Calculated properties

[r2SCAN meta-GGA] MoSrO4 in Cmcm: position of the strongest infrared absorption band = 825 cm-1, intensity of the strongest infrared line = 1011 km/mol, total infrared absorption intensity = 3328 km/mol, highest longitudinal-optic (LO) polar mode frequency = 946 cm-1
[r2SCAN meta-GGA] Hf3O3N2 in Cmc2_1: position of the strongest infrared absorption band = 462 cm-1, intensity of the strongest infrared line = 3062 km/mol, total infrared absorption intensity = 11148 km/mol, highest longitudinal-optic (LO) polar mode frequency = 875 cm-1
[r2SCAN+U+rVV10 and HSE06] CrGe2F6 in C2/c: position of the strongest infrared absorption band = 364 cm-1, intensity of the strongest infrared line = 619 km/mol, total infrared absorption intensity = 2479 km/mol, highest longitudinal-optic (LO) polar mode frequency = 618 cm-1
[r2SCAN+rVV10 and r2SCAN] Sr2GeP2 in P2_1/c: position of the strongest infrared absorption band = 381 cm-1, intensity of the strongest infrared line = 463 km/mol, total infrared absorption intensity = 2044 km/mol, highest longitudinal-optic (LO) polar mode frequency = 407 cm-1
[r2SCAN+rVV10 and r2SCAN] TaN3H9F5 in P2_1/c: position of the strongest infrared absorption band = 3492 cm-1, intensity of the strongest infrared line = 603 km/mol, total infrared absorption intensity = 6075 km/mol, highest longitudinal-optic (LO) polar mode frequency = 3534 cm-1
[r2SCAN meta-GGA] Pb3Mg3TeO14P2 in P321: position of the strongest infrared absorption band = 1039 cm-1, intensity of the strongest infrared line = 2381 km/mol, total infrared absorption intensity = 15179 km/mol, highest longitudinal-optic (LO) polar mode frequency = 1102 cm-1
[r2SCAN meta-GGA] Tm3PrS6 in P2_1/m: position of the strongest infrared absorption band = 189 cm-1, intensity of the strongest infrared line = 1194 km/mol, total infrared absorption intensity = 4809 km/mol, highest longitudinal-optic (LO) polar mode frequency = 352 cm-1
[r2SCAN+U and HSE06] NbVF6 in Fm-3m: position of the strongest infrared absorption band = 539 cm-1, intensity of the strongest infrared line = 2774 km/mol, total infrared absorption intensity = 3091 km/mol, highest longitudinal-optic (LO) polar mode frequency = 654 cm-1
[r2SCAN meta-GGA] Mg3Si9B36C in R3m: position of the strongest infrared absorption band = 126 cm-1, intensity of the strongest infrared line = 1490 km/mol, total infrared absorption intensity = 9286 km/mol, highest longitudinal-optic (LO) polar mode frequency = 1092 cm-1
[r2SCAN meta-GGA] Sr5Cu2O8 in I4/mmm: position of the strongest infrared absorption band = 536 cm-1, intensity of the strongest infrared line = 2631 km/mol, total infrared absorption intensity = 7210 km/mol, highest longitudinal-optic (LO) polar mode frequency = 605 cm-1
[r2SCAN+U and HSE06] MnZnTeO6 in P-31c: position of the strongest infrared absorption band = 504 cm-1, intensity of the strongest infrared line = 3001 km/mol, total infrared absorption intensity = 6857 km/mol, highest longitudinal-optic (LO) polar mode frequency = 743 cm-1
[r2SCAN meta-GGA] Ta2BaF12 in P1: position of the strongest infrared absorption band = 484 cm-1, intensity of the strongest infrared line = 475 km/mol, total infrared absorption intensity = 3857 km/mol, highest longitudinal-optic (LO) polar mode frequency = 720 cm-1